Compound	Space group	Case	Method	Result
HfZr3O8	P-4m2	-2% uniaxial strain along [001]	GGA-PBE	V/N 11.3 Å³ per atom
CrRe2O9	P4/mmm	-	SCAN	DOS near E_F (about ±0.4 eV) 0.231 states/eV per atom